First-principles data

cyclo[C(CHCH)CHCHCHCH] adsorbed on Al/Ru-terminated RuAl(110) by optB88-vdW//rev-vdW-DF2 (remark: the same calculation in rev-vdW-DF2 missed its lab check) -> formation energy (against CH4(g) and H2(g)) 6.24 eV
N at the O site near the GaN(0001) interface with Al2O3 on top, 1.8 Å into the amorphous Al2O3 from interface 2, the N face, (000-1), of GaN against Al2O3, at a site bonded to 3 Al, Fermi level at the VBM of GaN, against N2 molecules and O2 molecules by HISS (remark: one site in one model; the defect moves or rebonds away from this site; not checked against measurements) -> formation energy (charge -1) 6.83 eV
interstitial C near the interface of Al2O3 on 4H-SiC(0001), 3.6 Å into the 4H-SiC from interface 2, the C face, (000-1), of 4H-SiC against Al2O3, bonded to 1 C + 3 Si at charge +2, bonded to 1 C + 3 Si at charge -2, Fermi level at the VBM of 4H-SiC, against graphite by HISS (remark: one site in one model; not converged with the cell's size; not checked against measurements) -> formation energy (charge 0) 3.87 eV
an O vacancy near the interface of amorphous SiO2 on β-Ga2O3(-201), 3.8 Å into the β-Ga2O3 from interface 2, at a site bonded to 3 Ga, Fermi level at the VBM of β-Ga2O3, against O2 molecules by r²SCAN (remark: one site in one model; not checked against measurements) -> formation energy (charge +2) 0.62 eV, formation energy (charge +1) 2.71 eV, formation energy (charge 0) 4.19 eV
CH3CNCH2 adsorbed on Ni/Si-terminated NiSi(010) (axes b < a < c) by rev-vdW-DF2 (remark: this method missed its lab check) -> formation energy (against CH4(g), NH3(g) and H2(g)) 2.32 eV
Si/Ti-terminated C54-TiSi2(131) (axes a < b < c) with adsorbed cyclo[CH2CH2CH2CH2CH] by rev-vdW-DF2 (remark: this method missed its lab check) -> formation energy (against CH4(g) and H2(g)) 3.03 eV
oxygen interstitial (O_i) in a-In-Ga-Zn-O with In:Ga:Zn = 1:1:2, at a site where it rests at charge 0 as a peroxide ion, with O bonded to Zn at 1.97 Å, In at 2.17 Å, and O bonded to Zn at 2.06 Å, Zn at 2.06 Å, Zn at 2.41 Å, Fermi level at the conduction band minimum, against ½O2 by r²SCAN (remark: a learned potential made the glass; not checked against measurements, and a related check on crystals missed; one site in one model) -> formation energy (charge 0) 0.65 eV, formation energy (charge -2) -0.58 eV
Al(CH3)Cl on Al-terminated Al3Ta(110) with 9.3 C atoms per nm² preadsorbed, 1.4 nm² cell by rev-vdW-DF2 (remark: this method missed its lab check on clean surfaces; the surface itself rearranges; the layer rearranges into a higher form than its reference, and a lower one may exist; an adsorbed state may be short-lived; the layer has a lower arrangement that the search missed; the search may have missed a lower arrangement of the layer; may include a further rebuilding of the surface) -> formation energy (against Al(s), CH4(g), HCl(g) and H2(g)) -2.38 eV
substitutional La at the Si site near the interface between SiO2 and the polar faces of 4H-SiC, 0.9 Å into the 4H-SiC from interface 2, the C face, (000-1), of 4H-SiC against SiO2, at a site bonded to 4 C, Fermi level at the VBM of 4H-SiC, against double hcp La and Si by HSE06 (remark: one site in one model; includes a wider rearrangement of the stack; not converged with the cell's size; its depth differs with its charge; a hybrid's energy for a metal is a doubtful reference; not checked against measurements) -> formation energy (charge -3) 11.40 eV
near-interface Ga vacancy, HfO2 on (0001) GaN, 0.9 Å into the GaN from interface 1, the Ga face, (0001), of GaN against HfO2, at a site bonded to 3 N + 1 O, Fermi level at the VBM of GaN, against α-Ga by r²SCAN (remark: one site in one model; includes a wider rearrangement of the stack; not checked against measurements) -> formation energy (charge 0) 7.09 eV
NH2(ad) on a Ru(10-15) slab preloaded with 1.8 C5H4Et groups per nm², 1.69 nm² cell by rev-vdW-DF2 (remark: this method missed its lab check on clean surfaces) -> formation energy (against NH3(g) and H2(g)) -1.13 eV
SiH3 on Si-terminated Mo3Si(110) with 7.4 Br atoms per nm² preadsorbed, 1.35 nm² cell by r2SCAN+rVV10//rev-vdW-DF2 (remark: the same calculation in rev-vdW-DF2 missed its lab check on clean surfaces; the layer rearranges into a higher form than its reference, and a lower one may exist; an adsorbed state may be short-lived) -> formation energy (against SiH4(g) and H2(g)) 0.25 eV, change in adsorption energy from the clean surface (positive if weaker) 1.57 eV
Cu(CH3N(CH2)CH2CH(CH3)O) adsorbed on Al/Cu-terminated θ-CuAl2(101) by rev-vdW-DF2 (remark: this method missed its lab check; the surface itself rearranges) -> formation energy (against Cu(s), CH4(g), NH3(g), H2O(g) and H2(g)) 3.08 eV
CHOH adsorbed on Ir(111) precovered with 7.8 Cl per nm², 1.03 nm² cell by optB88-vdW//rev-vdW-DF2 (remark: the same calculation in rev-vdW-DF2 missed its lab check on clean surfaces; the layer rearranges into a higher form than its reference, and a lower one may exist; the search may have missed a lower arrangement of the layer) -> formation energy (against CH4(g), H2O(g) and H2(g)) 1.06 eV, change in adsorption energy from the clean surface (positive if weaker) 0.15 eV
CH3O adsorbed on Mo(321) precovered with 5.4 I per nm², 1.11 nm² cell by RPBE//rev-vdW-DF2 (remark: the same calculation in rev-vdW-DF2 missed its lab check on clean surfaces) -> formation energy (against CH4(g), H2O(g) and H2(g)) 0.88 eV, change in adsorption energy from the clean surface (positive if weaker) 1.05 eV
Au on Si's site near the interface of pseudomorphic Si0.75Ge0.25 on Si(001), 2.1 Å into the Si0.75Ge0.25 from interface 1, at a site bonded to 4 Si, Fermi level at the VBM of Si0.75Ge0.25, against fcc Au and Si by HISS (remark: one site in one model; a hybrid's energy for a metal is a doubtful reference; not checked against measurements) -> formation energy (charge +1) 2.05 eV, formation energy (charge 0) 2.20 eV, formation energy (charge -1) 2.69 eV, formation energy (charge -2) 3.80 eV
interstitial H near the interface of Al2O3 on Al0.25Ga0.75N(0001), 4.6 Å into the amorphous Al2O3 from interface 2, the N face, (000-1), of Al0.25Ga0.75N against Al2O3, bonded to 1 O at charge +1, bonded to 1 Al at charge -1, Fermi level at the VBM of Al0.25Ga0.75N, against H2 molecules by HSE06 (remark: one site in one model; its depth differs with its charge; not checked against measurements) -> formation energy (charge +1) -2.46 eV
Ga on As's site near the interface of pseudomorphic In0.5Ga0.5As on InP(001), 3.8 Å into the In0.5Ga0.5As from interface 1, at a site bonded to 2 Ga + 2 In, Fermi level at the VBM of In0.5Ga0.5As, against α-Ga and grey As by r²SCAN (remark: one site in one model; not checked against measurements) -> formation energy (charge +1) 2.27 eV, formation energy (charge 0) 2.10 eV, formation energy (charge -1) 2.32 eV, formation energy (charge -2) 2.87 eV
O interstitial near the amorphous HfO2/amorphous In3GaZn2O8 interface, 1.4 Å into the amorphous HfO2 from interface 2, bonded to 2 Hf + 1 O at charge 0, bonded to 2 Hf + 1 Zn at charge -2, Fermi level at the VBM of amorphous In3GaZn2O8, against O2 molecules by HSE06 (remark: one site in one model; the defect moves or rebonds away from this site; not converged with the cell's size; not checked against measurements) -> formation energy (charge -1) 3.50 eV, formation energy (charge -2) 4.56 eV
V_Ge center in the near-interface region of SiO2-on-Si0.5Ge0.5(001) with Si0.5Ge0.5 strained in plane to Si, 2.1 Å into the Si0.5Ge0.5 from interface 1, at a site bonded to 2 Ge + 2 Si, Fermi level at the VBM of Si0.5Ge0.5, against Ge by HISS (remark: one site in one model; the defect moves or rebonds away from this site; its rebonding leaves an atom further out short of a bond; not checked against measurements) -> formation energy (charge -2) 3.49 eV
H(ads) on NiSi2(111) (Si termination, I precoverage 6.9 nm⁻²), 1.15 nm² cell by RPBE//rev-vdW-DF2 (remark: the same calculation in rev-vdW-DF2 missed its lab check on clean surfaces) -> formation energy (against H2(g)) -0.13 eV, change in adsorption energy from the clean surface (positive if weaker) 0.09 eV
one Cl atom replacing one O atom in amorphous Ga-Zn oxide (Ga:Zn atomic ratio 2:1), at an O site originally bonded to Ga at 1.83 Å, Ga at 1.84 Å, Zn at 2.02 Å, Fermi level at the conduction band minimum, against ½Cl2 and ½O2 by HSE06 (remark: a learned potential made the glass; not checked against measurements; one site in one model; includes a lasting rearrangement of the glass) -> formation energy (charge +1) 2.20 eV, formation energy (charge -1) 2.51 eV
CH3CH2CH2CH2/TiSi(210) (Si termination, lattice parameters b < c < a) by optB88-vdW//rev-vdW-DF2 (remark: the same calculation in rev-vdW-DF2 missed its lab check) -> formation energy (against CH4(g) and H2(g)) 2.07 eV
atomic Cu adsorbed on Al/Cu-terminated η2-CuAl(001) (axes b < c < a) by rev-vdW-DF2 (remark: this method missed its lab check) -> formation energy (against Cu(s)) 0.56 eV
V_O near the SiO2/Si(110) interface, 2.6 Å into the amorphous SiO2 from interface 2, at a site bonded to 2 Si, Fermi level at the VBM of Si, against O2 molecules by r²SCAN (remark: one site in one model; its rebonding leaves an atom further out short of a bond; not checked against measurements) -> formation energy (charge +2) 6.40 eV
W on the Si site near the interface of Si4O5N2 on Si(001), 1.4 Å into the amorphous Si4O5N2 from interface 2, at a site bonded to 1 N + 3 O, Fermi level at the VBM of Si, against bcc W and Si by HISS (remark: one site in one model; includes a wider rearrangement of the stack; its rebonding leaves an atom further out short of a bond; a hybrid's energy for a metal is a doubtful reference; not checked against measurements) -> formation energy (charge -1) 6.57 eV, formation energy (charge -2) 8.28 eV
atomic N adsorbed on Si-terminated NbSi2(10-12) precovered with 2.0 N per nm², 1.53 nm² cell by r2SCAN+rVV10//rev-vdW-DF2 (remark: the same calculation in rev-vdW-DF2 missed its lab check on clean surfaces; the surface itself rearranges; the search may have missed a lower arrangement of the layer) -> formation energy (against NH3(g) and H2(g)) -0.25 eV, change in adsorption energy from the clean surface (positive if weaker) 0.02 eV
CH2CHCH adsorbed on the I-precovered (3.0 nm⁻²), Al/Rh-terminated RhAl(110) surface, 1.01 nm² cell by RPBE//rev-vdW-DF2 (remark: the same calculation in rev-vdW-DF2 missed its lab check on clean surfaces) -> formation energy (against CH4(g) and H2(g)) 4.29 eV, change in adsorption energy from the clean surface (positive if weaker) -0.01 eV
Cu on Ga's site near the interface of amorphous Al2O3 on amorphous InGa3Zn2O8, 0.4 Å into the amorphous InGa3Zn2O8 from interface 1, at a site bonded to 4 O, Fermi level at the VBM of amorphous InGa3Zn2O8, against fcc Cu and α-Ga by HSE06 (remark: one site in one model; not converged with the cell's size; a hybrid's energy for a metal is a doubtful reference; not checked against measurements) -> formation energy (charge -2) 8.66 eV
Sn on Zn's site near the interface of amorphous Al2O3 on amorphous InGaZn4O7, 2.7 Å into the amorphous InGaZn4O7 from interface 2, at a site bonded to 4 O, Fermi level at the VBM of amorphous InGaZn4O7, against grey Sn and hcp Zn by HSE06 (remark: one site in one model; not converged with the cell's size; a hybrid's energy for a metal is a doubtful reference; not checked against measurements) -> formation energy (charge 0) 1.36 eV
NH2NH adsorbed on the Rh(111) surface precovered with 3.0 × 10^14 PF3/cm², 1.01 nm² cell by optB88-vdW//rev-vdW-DF2 (remark: the same calculation in rev-vdW-DF2 missed its lab check on clean surfaces) -> formation energy (against NH3(g) and H2(g)) 0.31 eV, change in adsorption energy from the clean surface (positive if weaker) -0.16 eV
SiHI2 adsorbed on a PtSi(011) slab (axes b < a < c), Si-terminated and precovered with 15.8 Si per nm², 1.58 nm² cell by RPBE//rev-vdW-DF2 (remark: the same calculation in rev-vdW-DF2 missed its lab check on clean surfaces; the surface itself rearranges; the search may have missed a lower arrangement of the layer) -> formation energy (against HI(g), SiH4(g) and H2(g)) -1.58 eV, change in adsorption energy from the clean surface (positive if weaker) 0.27 eV